Calculated properties

In the lab, Cs2TeI6 (Fm-3m) shows a band gap of 1.5 eV (indirect). Within PBE0@PBE, Cs2TeI6 in Fm-3m is found to have a computed VBM–CBM gap of 2.42 eV.